We ran GFN1-xTB (tight binding) on hexagonal WMoSe₂S₂ in No. 187 (periodic 2/2 multilayer) (remark: doubtful: it relaxed to a cell whose proportions differ from the given one's by over 8%) and found that its elastic constant C33 is 90.26 GPa, its elastic constant C44 is 12.02 GPa, its highest zone-centre vibration of the computed cell is 398.0 cm⁻¹ and its Poisson's ratio (Hill average) is 0.251.